| crystal | space group | system | theory | remark | result |
|---|---|---|---|---|---|
| tetragonal BiSn2Pt9 | P4/mmm, tetragonal | - | PBEsol | - | density of states within about 0.4 eV of the Fermi level 0.507 states/eV per atom |
| orthorhombic AlPtMg | Pnma, orthorhombic | - | r²SCAN+rVV10 | - | density of states within about 0.4 eV of the Fermi level 0.327 states/eV per atom |
| tetragonal protactinium diphosphide | P4/nmm, tetragonal | yttrium incorporated on the protactinium sublattice, substitution level 1/8 | HSE06 | doubtful: it includes the strain energy of another functional's geometry | substitution energy -0.04 eV |
| Pd7AgSe2 | I4/mmm | neutral Pd vacancy (12-fold site), 30-atom cell | r2SCAN | - | mean outward shift of the defect site's first shell of neighbours -0.007 Å; largest shift of a host atom 0.069 Å |
| tetragonal CaRbCsCl4 | I4mm, tetragonal | (100) face, film thickness 13.3 Å | GAM | doubtful: it includes the strain energy of another functional's geometry | surface energy 0.18 J/m² |
| monoclinic BaSb2P | C2/m, monoclinic | neutral antimony-on-phosphorus antisite, relative to the pure elements, supercell of 32 atoms | HSE06 | doubtful: it includes the strain energy of another functional's geometry | formation energy 0.05 eV |
| tetragonal Y3Si2 | P4/mbm, tetragonal | neutral yttrium monovacancy (6-fold site), 30-atom simulation cell | r2SCAN | - | density of states within about 0.4 eV of the Fermi level 0.649 states/eV per atom |
| B2 ZnTi | - | neutral zinc monovacancy, Zn-rich limit, 32-atom supercell | r2SCAN | - | formation energy 2.02 eV |